DFT results

We ran r2SCAN+rVV10 on monoclinic Bi$_{31}$MoAs$_{16}$S$_{31}$Cl (Pm) and found that its shear elastic modulus is 22 GPa and its Young's modulus is 55 GPa.

We ran r2SCAN+rVV10 on Mg5Sc10Zr2Te21Se3 (P3m1) (no spin) and found that its atomic volume is 31 Å3/atom.

When monoclinic PbSnTa$_2$S$_4$ (Cm) (NSP calculation) is calculated with r2SCAN+rVV10, the ρ is 7.92 g/cm^3, the E$_{coh}$ per atom is 5.37 eV per atom and the D(E$_F$) is 0.447 per eV per atom.

When CaAg2GeS4 (I-42m) is calculated with r²SCAN, the atomic volume is 24 Å3/atom.

We ran HSE on cubic K$_2$LiGdH$_6$ (Fm$\bar{3}$m) and found that its calculated band gap E$_g$ is 3.2 eV.

We ran HSE on tetragonal Pb$_{15}$CrS$_{32}$ (I4) (remark: the magnetic order is undecided) and found that its maximum atomic magnetic moment μ$_{max}$ is 3.39 μ_B and its magnetisation μ$_{0M}$ is 0.04 T.

When tetragonal Cu$_2$CdGe$_4$S$_{10}$ (I$\bar{4}$2d) is calculated with r²SCAN, the atomic volume is 22 Å3/atom.

We ran HSE on monoclinic ThZr$_2$O$_6$ (C2/m) (remark: without LO-TO splitting) and found that its highest phonon wavenumber at q = 0 (without LO–TO splitting) is 729 1/cm.

We ran r2SCAN+rVV10 on CsSbO3 (R-3) and found that its net spin moment is 0.0 μ_B/atom.

We ran the study of doping limits (r2SCAN, against HSE06's band edges) on tetragonal PbMg$_{31}$Zn$_8$O$_{40}$ (I4/m) and found that its p-type pinning energy relative to the VBM is -0.68 eV and its n-type doping limit below the conduction band minimum is 3.25 eV.

We ran r²SCAN on tetragonal BaCuSF (P4/nmm) and found that its bulk modulus B$_0$ is 67 GPa.

When trigonal Ca$_2$Mg$_4$P$_3$Cl$_3$ (P$\bar{3}$) is calculated with HSE, the E$_{form}$ is -1.5 eV per atom.

We ran r²SCAN on tetragonal GeW$_2$O$_6$ (P4$_2$/mnm) and found that its E$_{form}$ is -2.0 eV per atom.

When Sr3P2H4 (Pna21) is calculated with r2SCAN+rVV10, the net spin moment is 0.0 μ_B/atom.

We ran r2SCAN+U+rVV10 on orthorhombic VSbO$_5$ (P2$_1$2$_1$2$_1$) and found that its bulk modulus B$_0$ is 49 GPa.

When orthorhombic MgIr$_5$PtZnGa$_4$ (Imm2) is calculated with r²SCAN, the ρ is 15.14 g/cm^3, the formation energy with respect to competing phases is 27 meV atom⁻¹, the E$_{coh}$ per atom is 5.17 eV per atom and the D(E$_F$) is 0.16 per eV per atom.

When orthorhombic SrIrSn$_2$ (Cmcm) is calculated with rev-vdW-DF2, the ρ is 8.90 g/cm^3, the formation energy with respect to competing phases is -34 meV atom⁻¹ and the D(E$_F$) is 0.48 per eV per atom.

When trigonal Mn$_3$CoAs$_4$ (P$\bar{3}$m1) is calculated with r²SCAN, the ρ is 6.58 g/cm^3, the formation energy with respect to competing phases is 5 meV atom⁻¹, the E$_{coh}$ per atom is 3.62 eV per atom and the D(E$_F$) is 0.37 per eV per atom.

When the (010) surface of orthorhombic ScGe (Cmcm) is calculated with r²SCAN (remark: on (010), next to Ge and Sc), the dissociation barrier of adsorbed N$_2$ (r2SCAN) is 1.88 eV, the r2SCAN N$_2$(g) dissociative chemisorption barrier is 1.33 eV, the final-state energy for N$_2$ dissociation onto adjacent sites (r2SCAN) is -0.98 eV and the E$_{TS}$(N$_2$ dissociation, r²SCAN) is 1.330 eV.

When inverse spinel MgIn$_2$O$_4$ (Imma) is calculated with a fit to the RPA's screening (on r2SCAN's bands), the inverse screening length is 1.38 Å⁻¹.

When tetragonal Sr$_2$PtO$_4$ (I4$_1$/acd) is calculated with r²SCAN, the atomic volume is 14 Å3/atom.

When monoclinic Tl$_2$Si$_2$O$_7$ (C2/m) is calculated with r2SCAN+rVV10, the atomic volume is 13 Å3/atom.

We ran r²SCAN on a neutral La-site vacancy (V$_{La}$) in tetragonal LaAgSb$_2$ (P4/nmm) and found that its M$_{tot}$(with vacancy) − M$_{tot}$(pristine) is 0.00 μ_B.

When Tl2Si3O7 (P-421m) is calculated with r²SCAN, the ε$_∞$ is 3.39, the lowest Γ-point optical vibrational wavenumber is 20 1/cm and the highest zone-centre vibrational frequency including the LO shift is 1138 1/cm.

When monoclinic LaMn2AuTe2O12 (C2/c, No. 15) is calculated with r2SCAN+U, the calculated minimum direct energy gap is 1.04 eV.

When tetragonal LiSc$_2$HfTiN$_5$ (P4$_1$) is calculated with HSE, the net spin moment is 0.0 μ_B/atom.

We ran r²SCAN on orthorhombic Pd$_{16}$Se$_3$ (C222) (remark: the magnetic order is undecided) and found that its net spin moment is 0.1 μ_B/atom.

When Sc2AsP (P4/nmm) is calculated with r²SCAN, the ρ is 4.13 g/cm^3, the E$_{coh}$ per atom is 5.21 eV per atom and the D(E$_F$) is 0.115 per eV per atom.

When AsO (P21/c) is calculated with r2SCAN+rVV10, the ρ is 4.59 g/cm^3, the formation energy with respect to competing phases is 170 meV atom⁻¹ and the E$_{coh}$ per atom is 3.87 eV per atom.

We ran r2SCAN+rVV10 on orthorhombic Ba$_4$Be$_3$SiO$_6$N$_2$ (Pmna) and found that its E$_{form}$ is -2.6 eV per atom.

We ran HSE on trigonal AgZn$_2$ScO$_4$ (P$\bar{3}$m1) and found that its calculated minimum direct energy gap is 3.17 eV, its calculated E$_g$^SOC is 2.77 eV, its ρ is 5.59 g/cm^3 and its formation energy with respect to competing phases is 5 meV atom⁻¹.

We ran r²SCAN on orthorhombic HfZr$_2$O$_6$ (Pbca) and found that its bulk modulus B$_0$ is 214 GPa.